Task: estimate the mBJ result for Al1 Cl1 S1 in #12.
Answer: computed largest gap near E<sub>F</sub> 4.970 eV and computed HOMO-LUMO energy gap ΔE<sub>HL</sub> 4.970 eV

Q: What does HSE give for Pb3 S3 Se1 Sn1 in #160?
A: The computed largest gap near E<sub>F</sub> is 0.567 eV and the computed HOMO-LUMO energy gap ΔE<sub>HL</sub> is 0.567 eV.